Computed values

Ge in P4₃2₁2, No. 96 was studied in r2SCAN shifted to the HSE06 gap, where its n_o(589 nm) equals 6.73 and its n_c(589 nm) equals 5.95. In experiments on Ge (diamond, Fd-3m), the refractive index is 4 (300 K).

CsAgSnBr₆ in P312, No. 149 was studied in r2SCAN+rVV10 shifted to the HSE06 gap, where its n_o(589 nm) equals 1.88 and its n_c(589 nm) equals 1.85.